DFT results

- YbSi$_{2}$(10$\bar{1}$1) on orthorhombic perovskite BaTiO$_{3}$(010): r²SCAN+rVV10 (remark: this method failed a lab check: work of separation) work of separation 1.44 J/m^2
- Cu(111) coating on fluorite-structured CdF$_{2}$(111): r²SCAN+rVV10 (remark: this method failed a lab check: a work of adhesion's change between two substrates) work of separation 0.800 J/m^2, min(W$_{sep}$, 2γ_metal) 0.803 J/m^2, angle of contact 125 deg
- MoO$_{3}$(100) on Ag$_{3}$AsSe$_{3}$(11$\bar{2}$0): r²SCAN+rVV10 work of separation 0.288 J/m^2, shortest nearest-neighbour distance across the interface 2.33 Å, interface dipole potential 1.23 eV
- t-HfO$_{2}$(100) on Cr$_{2}$O$_{3}$(01$\bar{1}$2), lattice match 2: r²SCAN+rVV10 work of separation 2.24 J/m^2, shortest nearest-neighbour distance across the interface 1.93 Å, interface dipole potential -0.687 eV
- Fm-3m SrS(100) on R-3m Ba3As2O8(0001): r²SCAN+rVV10 work of separation 0.392 J/m^2, shortest nearest-neighbour distance across the interface 2.75 Å, interface dipole potential 1.40 eV
- P-4m2 AlInP2(112) [zincblende (110)] on Fd-3m La2Zr2O7(110): r²SCAN+rVV10 work of separation 0.998 J/m^2, shortest nearest-neighbour distance across the interface 1.78 Å, interface dipole potential 1.78 eV
- TiO$_{2}$(112) (I4$_{1}$/amd) on Bi$_{2}$OS$_{2}$(001): r²SCAN+rVV10 work of separation 0.515 J/m^2, shortest nearest-neighbour distance across the interface 2.40 Å, interface dipole potential 1.06 eV
- Cmcm ZrSi2(010) on Fm-3m Li3Sb(100): r²SCAN+rVV10 (remark: this method failed a lab check: work of separation) work of separation 1.40 J/m^2
- AlInP$_{2}$(112) [zincblende (110)] on ZrSe$_{2}$(0001): r²SCAN+rVV10 work of separation 0.249 J/m^2, shortest nearest-neighbour distance across the interface 3.24 Å, interface dipole potential -0.0695 eV
- AgMg(110) coating on rock salt-structured ZrN(001): r²SCAN+rVV10 work of separation 1.59 J/m^2, min(W$_{sep}$, 2γ_metal) 1.59 J/m^2, angle of contact 62.9 deg, equilibrium interfacial distance d$_{0}$ 2.69 Å
- rhombohedral MoS$_{2}$(0001) on InGaAs$_{2}$(112) [zincblende (110)]: r²SCAN+rVV10 work of separation 0.253 J/m^2, shortest nearest-neighbour distance across the interface 3.30 Å, interface dipole potential 0.138 eV
- RbLaS2(0001)/InP(111)A stack, coincidence cell 3: r²SCAN+rVV10 work of separation 0.316 J/m^2, shortest nearest-neighbour distance across the interface 3.44 Å, interface dipole potential -1.53 eV
- Pnnm Bi2O2S(011) on P4/nmm LaCuOSe(102): r²SCAN+rVV10 work of separation 0.723 J/m^2, shortest nearest-neighbour distance across the interface 2.19 Å, interface dipole potential -0.508 eV
- BL TaSe$_{2}$Cl$_{2}$: r²SCAN+rVV10 (remark: this method failed a lab check: work of separation) work of separation 0.231 J/m^2
- Hf$_{3}$AlN(021) on BaS$_{3}$(001): r²SCAN+rVV10 (remark: this method failed a lab check: work of separation) work of separation 3.73 J/m^2
- Au(110) on PtS$_{2}$(0001), lattice match 2: r²SCAN+rVV10 (remark: this method failed a lab check: work of separation) work of separation 0.962 J/m^2
- KLuS$_{2}$(0001) on CdCN$_{2}$(01$\bar{1}$2): r²SCAN+rVV10 work of separation 0.219 J/m^2, shortest nearest-neighbour distance across the interface 3.01 Å, interface dipole potential -0.816 eV
- Fm-3m Al(110) on Cmce KO(111): r²SCAN+rVV10 (remark: this method failed a lab check: work of separation) work of separation 0.385 J/m^2
- hexagonal Si$_{3}$N$_{4}$(10$\bar{1}$0) on AgCoO$_{2}$(0001): r²SCAN+rVV10 work of separation 1.64 J/m^2, shortest nearest-neighbour distance across the interface 2.08 Å, interface dipole potential 1.97 eV
- CoPt(001) on AlGaAs$_{2}$(001) [zincblende (100)]: r²SCAN+rVV10 (remark: this method failed a lab check: work of separation) work of separation 2.17 J/m^2
- ThOTe(001) on MoSe$_{2}$(0001): r²SCAN+rVV10 work of separation 0.287 J/m^2, shortest nearest-neighbour distance across the interface 3.84 Å, interface dipole potential -0.0160 eV
- Ta$_{2}$C(01$\bar{1}$1) on CaGa$_{4}$O$_{7}$(110), lattice match 2: r²SCAN+rVV10 (remark: this method failed a lab check: work of separation) work of separation 2.25 J/m^2
- TiAl$_{3}$(001) on cubic CdS(100): r²SCAN+rVV10 (remark: this method failed a lab check: work of separation) work of separation 2.25 J/m^2
- P4/nmm LaSF(001) on F-43m AlP(110): r²SCAN+rVV10 work of separation 0.298 J/m^2, shortest nearest-neighbour distance across the interface 2.16 Å, interface dipole potential -0.109 eV
- Cu(001) coating on ZrO$_{2}$(101) (tetragonal zirconia type): r²SCAN+rVV10 (remark: this method failed a lab check: a work of adhesion's change between two substrates) work of separation 1.07 J/m^2, min(W$_{sep}$, 2γ_metal) 1.07 J/m^2, angle of contact 118 deg [measured: Cu on ZrO2: work of adhesion 0.65 J/m² (liquid metal)]
- TaRu(111) on Ru(10$\bar{1}$0): r²SCAN+rVV10 work of separation 5.22 J/m^2, shortest nearest-neighbour distance across the interface 2.45 Å, work function difference (film minus the substrate) -0.297 eV
- YB$_{6}$(111) on Au(111): r²SCAN+rVV10 work of separation 2.08 J/m^2, shortest nearest-neighbour distance across the interface 2.32 Å, work function difference (film minus the substrate) -0.970 eV
- Sr$_{3}$V$_{2}$O$_{8}$(0001) on CaMg$_{2}$N$_{2}$(0001): r²SCAN+rVV10 work of separation 0.629 J/m^2, shortest nearest-neighbour distance across the interface 2.21 Å, interface dipole potential -2.18 eV
- Ru$_{2}$B$_{3}$(10$\bar{1}$2) on hexagonal CdS(10$\bar{1}$0): r²SCAN+rVV10 (remark: this method failed a lab check: work of separation) work of separation 1.42 J/m^2
- I41/a SrMoO4(001) on I41/a CaMoO4(001): r²SCAN+rVV10 work of separation 1.39 J/m^2, shortest nearest-neighbour distance across the interface 2.43 Å, interface dipole potential -0.387 eV
- ThSe(100) on MoN(10$\bar{1}$0): r²SCAN+rVV10 work of separation 2.91 J/m^2, shortest nearest-neighbour distance across the interface 2.46 Å, work function difference (film minus the substrate) -1.38 eV
- Im-3m Na(110) on F-43m BAs(110): r²SCAN+rVV10 (remark: this method failed a lab check: work of separation) work of separation 0.967 J/m^2